Computed values

Q: What does HSE06 ΔSCF on r²SCAN+rVV10 geometries give for an As atom (bonded to 3 H, and to Hf of the surface) of intact adsorbed AsH3 on amine-functionalized monoclinic HfO2(001) bearing 3.8 bridging NH2 and 3.8 bridging OH groups per square nanometer (θ = 0.95 nm⁻²) (remark: not checked against measurements; the surface is metastable, as it has a lower form)?
A: The shift in As 3d5/2 core ionisation energy relative to arsenic attached to 3 H in AsH3 gas is -1.04 eV.

Task: estimate the PBEsol on r²SCAN+rVV10 geometries result for the short-circuited Hf/wz-Al0.75Y0.25N/Hf heterostructure with all layers (0001)-oriented (8 cation layers thick, ordered alloy with zigzag minority-cation chains, hcp Hf strained to match the film, single domain) (remark: the same calculation in HSE06 missed its lab check; the electrode is strained by up to 5.0%; an interface reacted; a band edge may be pinned at the Fermi level).
Answer: electron Schottky barrier height with polarization pointing away from the interface 0.16 eV, n-type Schottky barrier with polarisation pointing towards the interface 0.70 eV, hole SBH at the interface on the tail side of the polarization vector 2.57 eV and EF − EV at the interface that the polarisation points towards 2.03 eV

Task: estimate the LAK ΔSCF on r²SCAN geometries result for a Zn atom (neighbours O at 2.01, 2.02 and 2.06 Å; H at 1.69 Å; nearest metal Zn at 2.88 Å; 1.69 Å from the defect) at an O vacancy holding one H (charge +1; as H on metal; the missing O was bonded to 1 Ga and 3 Zn; nearest metals Zn at 1.8 Å, Zn at 1.8 Å, Zn at 2.7 Å, Zn at 2.9 Å and Ga at 2.9 Å) in amorphous In-Ga-Zn oxide (In:Ga:Zn = 1:3:6) (remark: not checked against measurements; a learned potential made the glass; includes a lasting rearrangement of the glass; without the cell's charged background, about 0.2 eV higher per unit of positive charge).
Answer: EB(Zn 2p) − ⟨EB(Zn 2p, defect-free film)⟩ 0.47 eV

Q: What does RPBE give for a single Al adatom on Ta(110) under 1.5% of biaxial tension (remark: not checked against measurements)?
A: The hopping diffusion barrier E_hop along the lowest-barrier direction is 0.440 eV.